Computed values

When a Ga atom (with a share of the trapped electrons; neighbours O at 1.90, 1.90 and 1.91 Å; nearest metal Zn at 2.49 Å; 1.42 Å from the defect) at an O vacancy (charge 0; the missing O was bonded to 2 Ga and 2 Zn; nearest metals Ga at 1.4 Å, Zn at 1.6 Å, Zn at 2.3 Å, Ga at 2.4 Å and Zn at 3.5 Å) in non-crystalline InGaZnO4 is calculated with HSE06 on r2SCAN geometries (remark: such values missed their lab check; a learned potential made the glass), the nuclear quadrupole coupling constant C_Q of ⁷¹Ga is -16.6 MHz and the asymmetry ηQ of the quadrupole coupling tensor is 0.77.